Simulation summary

MgAu3Al (Pmmm) was studied in r2SCAN, where its dNN(Au–Al) equals 2.61 Å and its dNN(Mg–Au) equals 2.94 Å.

tetragonal SrAg3Au (I4mm) was studied in r2SCAN, where its formation enthalpy equals -0.29 eV atom⁻¹.